When orthorhombic calcium hafnium nitride (CaHf2N3) in Fddd, no. 70 is calculated with DFT-r2SCAN, the rigidity modulus is 166 GPa and the Young modulus is 395 GPa.
When ScO in Fm-3m is calculated with DFT-r2SCAN, the D_calc is 4.61 g/cm3, the formation energy with respect to competing phases is 98 meV/atom, the crystal binding energy relative to isolated atoms is 6.55 eV/atom and the total DOS at the Fermi energy is 0.45 per eV per atom.